Crystal; Case; Theory; Remark; Adsorption energy (negative if bound) [eV]
H2 adsorbed on Si(111), with one CH3 on each top Si atom; coverage 0.87 per nm², intact; ωB97M-V//r2SCAN+rVV10; not checked against measurements; -0.04